Calculated properties

TiN(100) (clean surface), reaction Mo(PhEt)2 → C16H19Mo* + H* (by C-H scission, on the surface's metal atoms; Mo(PhEt)2 = bis(ethylbenzene)molybdenum) at a full inhibitor layer of acetylacetone (enol) (bound by Hacac → C5H7O2* + ½ H2; 3.4 per nm²), less one molecule per cell,, surface cell area 1.78 nm², p = 10 Pa by transition-state theory on optB88-vdW//r²SCAN+rVV10 (remark: not checked against measurements; a product has no bond to the surface, and might desorb; assumes that the H is carried off; its electronic state is in doubt; with estimated vibrations) → log₁₀ of the net reaction rate per surface site (s⁻¹) at 150 °C, side reactions ignored -14.6, log₁₀ of the net reaction rate per surface site (s⁻¹) at 250 °C, side reactions ignored -12.1, log₁₀ of the net reaction rate per surface site (s⁻¹) at 350 °C, side reactions ignored -10.5
magnesia (space group Fm-3m, No. 225), shear plane (001), shear direction [100], remaining stresses zero by DFT (r2SCAN) → shear component of the Cauchy stress at an imposed shear strain of 1.4% 2.23 GPa, shear component of the Cauchy stress at an imposed shear strain of 3.5% 5.56 GPa, shear component of the Cauchy stress at an imposed shear strain of 7% 11.1 GPa, shear component of the Cauchy stress at an imposed shear strain of 10.5% 16.4 GPa, shear component of the Cauchy stress at an imposed shear strain of 14% 21.4 GPa, shear component of the Cauchy stress at an imposed shear strain of 17.5% 25.8 GPa
alpha-cristobalite SiO2 (101) surface bearing 4.9 F per square nanometre, etch step (*O)SiF3 + H(g) → *O• + SiHF3(g) (H• breaking the last Si-O back bond, from the Si side; once the site has reacted with 2 HF), simulation cell with a 1.63 nm² cross-section parallel to the surface by rev-vdW-DF2//r²SCAN+rVV10 (remark: not checked against measurements) → adsorption energy before reaction (negative if bound) -0.03 eV, reaction energy from the separated reactants to the separated products 1.66 eV, energy of the adsorbed products relative to the separated reactants, before desorption 1.32 eV, desorption energy of the volatile product 0.34 eV
breaking of the Si-N bond by OH⁻(aq) in SiN_x modeled as the cluster Si(NH2)2(OH)-N(SiH3)2, 3 additional explicit H₂O, etchant at 1 mol L⁻¹, associative reaction path by DLPNO-CCSD(T)/CBS//B3LYP-D4 plus ωB97M-V/SMD solvation (remark: this method missed its lab check; the change with temperature is unreliable; ωB97M-V's Si-N barriers are far below those from measured etch rates) → base-10 logarithm of the per-bond Eyring rate in s⁻¹ at 80 °C and an etchant concentration of 1 mol L⁻¹ 3.0
diamond cubic Si (space group Fd-3m), interstitial Fe next to interstitial H, net spin 2 μB at charge +1 and 3 μB at charge 0, in a metastable form at charge 0 by HISS (remark: this method missed its lab check) → trap level E_t − E_v (0/+) 0.83 eV, trap depth E_c − E_t (0/+) 0.59 eV
the gas-phase reaction Ru(EtCp)(dmpd) + Si(NH2)4 → Ru(NHSi(NH2)3)(dmpd) + EtCpH, second reactant: a molecular model of an amino group; surface modeled: silicon nitride; EtCpH: 1-ethylcyclopentadiene, dmpd: 2,4-dimethylpentadienyl by PW6B95-D3(BJ)//ωB97X-D3(BJ) (remark: not checked against measurements; the saddle lies below the separated products; another of the model's groups binds in the highest saddle, which may lie too low) → activation enthalpy at 298 K relative to the separated reactants on the singlet surface 156.1 kJ/mol
AlN(10-10) slab with a single H adsorbed on every top-layer N and a single NH2 on every top-layer Al, band of the umbrella of CH3 bonded to C (mixed with the wag of CH2 bonded to C and N; 4 modes per cell) at the reacting site after the step N-H* + Hf(NEtMe)4 → N-Hf(NEtMe)3* + HNEtMe, cell covering 0.9 square nanometres by r²SCAN+rVV10 (remark: not checked against measurements; noisy force constants; the product may have lower forms) → absolute IR intensity A per cell (E-field perpendicular to the surface) 1.3 km/mol
N-adatom 2×2 surface of GaN(0001), covered with H, reaction Ga(CH3)3(g) + H* → Ga(CH3)2* + CH4(g) (exchange with a surface group; the molecule's C atom bonds to the surface group's H atom, and the rest of the molecule stays on the surface) at a surface N adatom, cell cross-section 1.05 nm² parallel to the surface by rev-vdW-DF2//r²SCAN+rVV10 (remark: not checked against measurements) → reaction energy from separated reactants to separated products -0.84 eV, E(adsorbed products) − E(separated reactants), before desorption -1.06 eV, desorption energy of the gas-phase product 0.21 eV
wurtzite zinc(II) oxide (space group P63mc, No. 186), Mn_Zn center, charge +2, spin 3/2, about Cs symmetry, nucleus: Mn with 4 O at 1.77 to 1.82 Å, part of the defect and with the most spin by hybrid DFT (HSE06) → Voronoi spin population of the atom 2.870 electrons, s-orbital spin population in the atom's PAW sphere 0.016 electrons, local p-channel spin population (PAW-sphere projection) 0.024 electrons, d-projected spin magnetization within the atom's PAW sphere 2.809 electrons
α-aluminum oxide, W_Al center, neutral charge state, spin magnetic moment 3 μ_B by DFT (r2SCAN) → on-site force constant of W along the softest direction 32.5 eV/Å², W self-force constant in the principal direction of intermediate stiffness 39.0 eV/Å², on-site IFC of W (stiffest axis) 39.0 eV/Å²
InGaZnO4 in the amorphous phase, Ga atom (neighbours O at 1.82, 1.83 and 1.83 Å; H at 1.66 Å; nearest metal Ga at 2.84 Å; 1.66 Å from the defect) at an O vacancy holding one H (charge 0; as H on metal; the missing O was bonded to 1 Ga and 2 Zn; nearest metals Zn at 1.9 Å, Ga at 1.9 Å, Zn at 2.2 Å, Ga at 2.8 Å and Zn at 2.9 Å) by LAK on r²SCAN geometries (remark: not checked against measurements; a learned potential made the glass; the structure isn't a minimum in HSE06; the isotropic part lacks core polarization; this form is never the stable one in HSE06) → isotropic component of the ⁶⁹Ga hyperfine coupling tensor 193 MHz, ⁶⁹Ga principal hyperfine coupling (smallest in magnitude) 181 MHz, ⁶⁹Ga hyperfine coupling A_yy (intermediate-magnitude principal value) 181 MHz, principal ⁶⁹Ga hyperfine coupling constant of largest magnitude 218 MHz
bare monoclinic HfO2(-111), one impact of a neutral 25 eV Cl atom, incident along the normal, on a line that passes 0.80 Å from O 1.2 Å below the top and 1.59 Å from Hf 1.2 Å below the top, slab at 0 K, at the moment of the greatest force on the projectile by r²SCAN+rVV10 on r²SCAN geometries (remark: not checked against measurements; one trajectory, not a mean) → potential energy referenced to the undisturbed surface and a distant projectile 12.38 eV
AlN:Ca,Ta (25 and 12.5 cat%, respectively), layered hexagonal structure with the layers fixed flat, zero external stress, random alloy modelled by one Al30Ca12Ta6N48 SQS by DFT (r2SCAN) (remark: not checked against measurements) → a 3.549 Å, lattice parameter c 4.341 Å
three-coordinated Si defect (2 × Si, 1 × O neighbors) near the interface of Si(001) with HfO2, 0.6 Å into the Si from interface 2, the lower (001) face of Si against HfO2, total charge 0, reaction: Si• + NH3 → Si-NH2 + H by LC-ωPBE + transition-state theory with a kT/h prefactor (remark: one path at one site in one model; the bonds that change differ from those named; the released atom ends up bonded, not free; not checked against measurements) → common logarithm of the zero-point-corrected back-reaction rate in s⁻¹ at 125 °C 4.8, common logarithm of the zero-point-corrected back-reaction rate in s⁻¹ at 400 °C 8.4
*SiH2F2 → *SiH2F + *F over Rh(211) by harmonic transition-state theory on RPBE//rev-vdW-DF2 (remark: a bond is so stretched that an adsorbate may be little more than its pieces; it probably has a faster way to split; only an estimate, as no saddle converged; a reactant or product has no intact minimum) → log10 of the reverse rate constant in s⁻¹ at 300 °C, per site at unit coverages 10.7
clean NiSi(010) (Pnma setting, b the shortest axis), intact adsorbed GeH4, θ = 0.89 nm⁻² by r²SCAN on r²SCAN+rVV10 geometries (remark: the thin slab distorts; the surface is metastable, as it has a lower form; partly dissociated, with a bond stretched by over 18%; at best metastable, as a reacted form is lower) → WF after adsorption 4.51 eV